Calculated properties

* monoclinic ZrO2, nearest-neighbor Sc_Zr–Ta_Zr pair, spin-1/2 center with charge -1 and roughly C1 symmetry: PBEsol on HSE06 geometries net spin on all the O atoms 0.28 electrons, net spin on all the Sc atoms 0.00 electrons, net spin on all the Ta atoms 0.47 electrons, net spin on all the Zr atoms 0.25 electrons